We ran DFT (r2SCAN) on a neutral Cd vacancy (site 5 of 5) in Mg2Cd5STe6 (Cm) (28-atom cell) (remark: doubtful: the moment doesn't fit the electron count, so bands are partly filled on this k-mesh) and found that its net magnetic moment of the simulation cell (spin only) is 1.333 Bohr magnetons and its maximum atom-resolved spin moment is 0.263 Bohr magnetons. When a 2D sheet of monoclinic AuPS2 (Pm, No. 6) (1L) is calculated with DFT (LDA) (remark: doubtful), the valence band maximum below the vacuum level is 4.79 eV. We ran hybrid DFT (HSE06) on Se on the B site (Se_{B}) in B27-titanium monoboride (1 out of 16) and found that its DOS within ~0.4 eV of E_F is 0.342 states/eV per atom. We ran hybrid DFT (HSE06) on a neutral Sb-site vacancy (V_{Sb}) in chalcopyrite ZnGeSb2 (32-atom host supercell) and found that its theoretical largest eigenvalue gap in the neighborhood of the Fermi level is 0.401 eV and its theoretical energy separation between the highest filled and lowest empty states is 0.000 eV. When hexagonal Ba-Au-Sn compound BaAuSn (P63/mmc, No. 194) is calculated with MACE-MPA-0 (machine-learned potential), the single-crystal elastic constant C44 is 19.65 GPa, the isotropic Poisson ratio (VRH) is 0.287, the aggregate compressional wave velocity V_P is 2.684 km s⁻¹, the transverse wave speed c_T in a polycrystalline solid is 1.468 km s⁻¹ and the Debye temperature Θ_D from the average sound velocity is 152.2 K. We ran DFT (r2SCAN) on a neutral H interstitial defect (H_{i}) in tetragonal magnesium hafnium nitride (MgHf4N5) (I4/m, No. 87) (30-atom host supercell) and found that its maximum change in position of a host atom is 0.135 angstrom. When tetragonal Fe-Co-Ni compound Fe2Co2Ni (I4mm, No. 107) is calculated with EAM (force field), the single-crystal elastic constant C44 is 102.2 GPa, the isotropic Poisson ratio (VRH) is 0.349, the aggregate compressional wave velocity V_P is 5.068 km s⁻¹, the transverse wave speed c_T in a polycrystalline solid is 2.443 km s⁻¹ and the Debye temperature Θ_D from the average sound velocity is 364.5 K. We ran DFT (r2SCAN) on a neutral Cu interstitial in Ag8Cu (P-3m1) (36-atom cell) and found that its DOS within ~0.4 eV of E_F is 0.268 states/eV per atom. When a (11-20) slab of trigonal mercury zinc sulfide (HgZn2S3) (P3m1, No. 156) (7.8-Å-thick slab) is calculated with DFT (LDA), the valence band maximum below the vacuum level is 5.98 eV. We ran hybrid DFT (HSE06) on Br on the Se site (Br_{Se}) in rhombohedral rubidium platinum selenide (RbPt2Se3) (R-3m, No. 166) (1 out of 12) (remark: doubtful: it includes the strain energy of another functional's geometry) and found that its substitution energy E_sub is 1.02 eV. We ran DFT-PBEsol on Cd substituting for Pd (next to 2 Pd and 8 Ti) in Ti3Pd5 (P4/mmm) (1 in 20) and found that its DOS within ~0.4 eV of E_F is 0.758 states/eV per atom. When the (100) surface of Mg2Zn3Se5 (I-4m2) (4.1 Å film) is calculated with DFT-PBEsol, the E_vac − E_CBM is 3.46 eV. We ran DFT (r2SCAN) on Zn on the Ga site (Zn_{Ga}) in tetragonal Mg-Pd-Ga compound MgPd2Ga (P4/mmm, No. 123) (1 out of 8) and found that its substitution energy E_sub is 0.11 eV. We ran DFT-PBEsol on tetragonal Y-Sc-Ga compound YScGa(100) surface (P4/nmm, No. 129) (6.4-Å-thick slab) and found that its E_vac − E_F is 3.26 eV. We ran DFT-PBEsol on Lu on the Y site (Lu_{Y}) (17-fold site) in tetragonal yttrium silicide (YSi3) (I4/mmm, No. 139) (1 out of 8) and found that its substitution energy E_sub is 0.28 eV. When cubic Ir-Rh compound IrRh3(111) surface (Pm-3m, No. 221) (10.9-Å-thick slab) is calculated with optB88-vdW, the E_vac − E_F is 5.37 eV.